DFT (PBEsol) gives the neutral V_Ga defect (site 4 of 7) in rhombohedral ordered Ga₀.₈₇₅Al₀.₁₂₅As₀.₈₇₅Sb₀.₁₂₅ in R3m, No. 160 (48-atom supercell) (remark: doubtful) a net spin moment of the cell of 0.240 μB and a largest spin moment on one atom of 0.031 μB.
DFT-LDA gives the Cl_Se defect (site 2 of 4) in trigonal Pt₃TaSe₈ in P3̄m1, No. 164 (1 out of 24) a density of states within about 0.4 eV of the Fermi level of 0.369 states/eV per atom.
TASK predicts that a neutral P interstitial in In4N3P in Pm (32-atom cell) has a net spin moment of the cell of 1 μB and a largest spin moment on one atom of 0.200 μB.
BLYP gives trigonal In₂Rh₃Mg in P3̄m1, No. 164 a density of states within about 0.4 eV of the Fermi level of 0.294 states/eV per atom.